Calculated properties

Within r²SCAN, a neutral Nb vacancy defect (next to 1 Al and 13 Nb) in intermetallic Nb$_{8}$Al in #69 (36-atom supercell, Al-rich conditions) is found to have a defect formation energy of 2.87 eV. Within r²SCAN, neutral antisite Nb on the Al sublattice (next to 4 Al, 2 Nb and 6 Ti) in intermetallic Ti$_{2}$NbCo$_{2}$Al$_{3}$ in #25 (32-atom cell, μ$_{i}$ = μ$_{i}$(pure element)) is found to have a defect formation energy of 0.66 eV. Within PBEsol, a neutral Ni-on-Co antisite in Ti2CoNi2Si4 in P3m1 (36-atom cell, from the pure elements) is found to have a defect formation energy of -0.08 eV. Within HSE06, neutral antisite P on the Al sublattice (site 2 of 2) in gallium aluminum phosphide Ga$_{3}$Al$_{4}$P$_{7}$ in #146 (28-atom cell, μ$_{i}$ = μ$_{i}$(pure element)) (remark: doubtful: it includes the strain energy of another functional's geometry) is found to have a defect formation energy of 3.73 eV. Neutral antisite Ti on the Al sublattice (next to 8 Al and 4 Nb) in intermetallic Ti$_{3}$Nb$_{3}$Al$_{10}$ in #65 (32-atom cell, μ$_{i}$ = μ$_{i}$(pure element)) was studied in MACE-MPA-0 (machine-learned potential), where its defect formation energy equals 0.02 eV. Within r2SCAN+D4, a neutral interstitial Li atom in InBa$_{3}$Se$_{4}$Cl in #140 (36-atom cell, μ$_{i}$ = μ$_{i}$(pure element)) (remark: doubtful: it includes the strain energy of another functional's geometry) is found to have a defect formation energy of 0.49 eV. Within HSE06, a neutral Ru vacancy defect (site 2 of 2) in intermetallic Ti$_{5}$Ru$_{4}$Zn in #123 (40-atom cell, μ$_{i}$ = μ$_{i}$(pure element)) (remark: doubtful: it includes the strain energy of another functional's geometry) is found to have a defect formation energy of 3.72 eV. Within HSE06, the neutral Sr self-interstitial in intermetallic Sr$_{3}$Ga$_{3}$Al$_{2}$ in #11 (32-atom cell, μ$_{i}$ = μ$_{i}$(pure element)) (remark: doubtful: it includes the strain energy of another functional's geometry) is found to have a defect formation energy of 2.81 eV.